DFT results

Crystal; Space group; System; Method; Remark; Result
Ag2NiSn; -; film, in (100) orientation,, thickness: approx. 9 Å, indexing: ordered cell, substitution: Cu for outermost Ni; GGA-PBEsol; -; mean density of states in a window of roughly ±0.2 eV centred on EF 0.455 states/eV per atom
NiAg3(111) surface; Pm-3m, no. 221; t_film = 11.3 Å; GGA-PBEsol; doubtful; mean density of states in a window of roughly ±0.2 eV centred on EF 0.523 states/eV per atom
NiCu(11-20) surface; P-6m2, no. 187; t_film = 4.9 Å; GGA-PBE; doubtful; mean density of states in a window of roughly ±0.2 eV centred on EF 1.468 states/eV per atom
CoNiGeSi(001) surface; P21, no. 4; t_film = 9.2 Å; GGA-PBEsol; -; mean density of states in a window of roughly ±0.2 eV centred on EF 0.483 states/eV per atom
HfPtSi2(010) surface; Pmc21, no. 26; t_film = 13.6 Å; GGA-PBE; -; mean density of states in a window of roughly ±0.2 eV centred on EF 0.567 states/eV per atom
SnSi3; Pmma, no. 51; -; DFT-LDA; -; mean density of states in a window of roughly ±0.2 eV centred on EF 0.106 states/eV per atom
RuCoNi(11-20) surface; P3m1, no. 156; t_film = 5.2 Å; GGA-PBE; -; "mean density of states in a window of roughly ±0.2 eV centred on EF 1.677 states/eV per atom; near-EF spin polarization -22.89 %; largest on-site spin moment 1.893 Bohr magnetons"
InPbTe2; -; film, in (110) orientation,, parent-cubic {100} orientation, with a thickness of about 13 Å; WC; doubtful; mean density of states in a window of roughly ±0.2 eV centred on EF 0.353 states/eV per atom
Ni2AuBi(110) surface; Fm-3m, no. 225; t_film = 4.4 Å; GGA-PBE; -; mean density of states in a window of roughly ±0.2 eV centred on EF 1.333 states/eV per atom
hexagonal Ag2O; P-3m1; (11-20) surface, 7.7 Å film; r²SCAN; -; mean density of states in a window of roughly ±0.2 eV centred on EF 0.804 states/eV per atom
MoSi2-type Zr2Pd(100) surface; I4/mmm, no. 139; t_film = 5.0 Å; r²SCAN; doubtful: the cell's symmetry or starting geometry may have kept it from a lower structure; mean density of states in a window of roughly ±0.2 eV centred on EF 1.168 states/eV per atom
PtPdGeSi(100) surface; Pmn21, no. 31; t_film = 7.2 Å; DFT-LDA; -; mean density of states in a window of roughly ±0.2 eV centred on EF 0.445 states/eV per atom
PdTeSe(11-20) surface; P3m1, no. 156; t_film = 9.8 Å; GGA-PBEsol; -; mean density of states in a window of roughly ±0.2 eV centred on EF 0.336 states/eV per atom
Cu3Al2(001) surface; C2/m, no. 12; t_film = 8.5 Å; GGA-PBEsol; -; mean density of states in a window of roughly ±0.2 eV centred on EF 0.345 states/eV per atom
CuAl2S4; R3m, no. 160; -; DFT-LDA; -; mean density of states in a window of roughly ±0.2 eV centred on EF 0.243 states/eV per atom
LiMg2(10-10) surface; R32, no. 155; t_film = 6.3 Å; GGA-PBE; -; mean density of states in a window of roughly ±0.2 eV centred on EF 0.487 states/eV per atom